{"formula": "SiO2 on GaN(1-100)", "case": "Ga atom (bonded to 2 O at 1.78 to 2.12 Å and 2 N at 1.93 to 1.94 Å; 2.1 Å from the defect's centre; 0.6 Å into the GaN from the interface) at an N vacancy (charge +1; 0.6 Å into the GaN from the interface) in a stack", "xc": "DFT-HSE06", "remark": "one small model of the interface; atoms move off their sites", "ground-state IAO charge of Ga [e]": 1.00}
{"formula": "tetragonal MoSi2 (molybdenum disilicide)", "sg": "I4/mmm", "case": "vacancy-mediated Cd diffusion, substitutional on the Si site, paired with V_Si", "xc": "optB86b-vdW on r2SCAN geometries", "remark": "not checked against measurements; activation energies built on it missed their lab check", "E_m in the (001) plane [eV]": 0.72, "upper bound on the barrier to 3D long-range migration, E_m [eV]": 1.46, "highest transition-state energy among the impurity hops, referenced to the ground-state impurity–vacancy complex [eV]": 0.36}
{"formula": "zinc-blende gallium arsenide", "sg": "F-43m", "case": "complex formed by an As-on-Ga antisite defect and a missing Ga atom, charge -2, spin 1/2, about Cs symmetry, nucleus: Ga with 4 As at 2.44 to 2.49 Å, 10.07 Å from the atom with the most spin", "xc": "PBEsol on HSE06 geometries", "remark": "rough, as it's sensitive to the k-mesh; the isotropic part lacks core polarization", "isotropic hyperfine parameter a(⁶⁹Ga) [MHz]": 43.9, "dipolar hyperfine coupling T(⁶⁹Ga) (A∥ = A_iso + 2T) [MHz]": 2.10}
{"formula": "a-In-Ga-O (cation ratio In:Ga = 2:1)", "case": "O atom (bonded to 4 In; to 3 In without the defect; 3.16 Å from the defect) at interstitial H (charge -1; as a hydroxyl; nearest metals Ga at 2.4 Å, In at 2.5 Å, In at 2.6 Å, In at 2.6 Å and In at 2.9 Å)", "xc": "LAK on r2SCAN geometries", "remark": "such values missed their lab check; a learned potential made the glass; it may ionize in a larger cell; metals trap two of the electrons, and in HSE06 such forms are almost never as stable as charge +1", "¹⁷O NMR quadrupolar coupling parameter C_Q [MHz]": -2.40}
{"formula": "hexagonal Ti2AlC", "sg": "P63/mmc", "case": "Fe substituting for Al", "xc": "optB86b-vdW on r2SCAN geometries", "remark": "not checked against measurements", "Fe impurity formation energy, referenced to bulk Fe and bulk Al [eV]": 2.08}
{"formula": "monoclinic HfO2", "sg": "P21/c", "case": "F on O's site next to La on Hf's site, charge -1, spin 1/2, on the O site with 3 Hf at a mean 2.08 Å, about C1 symmetry, nucleus: Hf with 6 O at 2.07 to 2.28 Å and 1 F at 2.12 Å, with the most spin", "xc": "r2SCAN on HSE06 geometries", "remark": "this charge is never the stable one", "spin-up minus spin-down electron count in the atom's Voronoi cell [electrons]": 0.277}
{"formula": "CH3N(CH3)CH2CHNCH2 adsorbed on the Al-terminated NiAl(100) surface", "xc": "r2SCAN+rVV10//rev-vdW-DF2", "remark": "the same calculation in rev-vdW-DF2 missed its lab check", "ΔE_f (vs. CH4(g), NH3(g), H2(g)) [eV]": 3.67}
{"formula": "initially bare amorphous InGaZnO4 surface at an adsorbed HCl coverage of 3.4 nm⁻²", "case": "removal of one surface atom as ZnCl2(g), 1.16 nm² supercell", "xc": "HSE06//r2SCAN+rVV10", "remark": "not checked against measurements; a rebuilt layer, which a real surface needn't reach; an upper bound; one patch of a glass that a learned potential made", "energy cost of removal at the easiest site found, with any ligands abstracted from the surface [eV]": 3.31}
{"formula": "La2Si2O7 (amorphous)", "case": "reaction Si-O + HF → Si-F + H-O of one molecule with one Si-O bond, attack at Si 4-fold coordinated by O, leaving O linked to 1 Si and 2 La at 96° and 108° to the reacting bond, one 1.64 Å bond chosen for low product energy", "xc": "r2SCAN+rVV10", "remark": "barely checked against measurements; a learned potential made the glass; other bonds change too; probably about 0.2 eV too low, to judge by coupled cluster on molecules; the search is unsure in glasses with a metal; the highest of 2 saddles; includes the molecule's move from another atom, where it may react more easily; a higher saddle may lie on the way", "activation energy E_a from the lowest-energy pre-reaction state at the bond [eV]": 1.07}
{"formula": "protonolysis reaction SnHCl3(g) + H2(g) → SnH2Cl2(g) + HCl(g)", "xc": "ωB97X-D3(BJ)", "Sn–Cl interatomic distance for the bond that reacts in the first reactant [Å]": 2.29, "Mayer bond order in reactant 1 of the Sn–Cl bond involved in the reaction": 1.01, "net charge on the Sn atom in reactant 1 by Hirshfeld partitioning [e]": 0.55, "length of the reacting H–H bond in the second reactant [Å]": 0.76, "second-reactant H–H Mayer bond order for the bond that reacts": 1.00}
{"formula": "amorphous In-Ga-Zn-O (In:Ga:Zn = 3:1:1)", "case": "In atom (bonded to 6 O; 3.39 Å from the defect) at an O vacancy (charge 0; the missing O was bonded to 1 In and 2 Ga; nearest metals In at 1.5 Å, Ga at 1.6 Å, Ga at 2.4 Å, Zn at 2.7 Å and In at 3.4 Å)", "xc": "LAK on r2SCAN geometries", "remark": "such values missed their lab check, which had only other elements; a learned potential made the glass", "indium-115 quadrupolar coupling C_Q [MHz]": 159}
{"formula": "Ir growth on Ir(211) by thermal ALD with alternating pulses of Ir(Cp)(COD) and NH3", "case": "doses: 10 Pa for 2 s then 100 Pa for 10 s, with 5 s purges, cod: 1,5-cyclooctadiene", "xc": "a mean-field microkinetic model on optB88-vdW//rev-vdW-DF2 (worse than guessing on published processes)", "remark": "this model missed its lab check; every site acts as a step edge in the model; the precursor already loosens a ligand as it lands; the model has no sink for the precursor's carbon, so any that stays limits growth; no growth of Ir, with solid C favoured; that may be false, as this functional puts deposition too far uphill", "net Ir atom uptake per ALD cycle at 300 °C [atoms/nm²]": 0.00}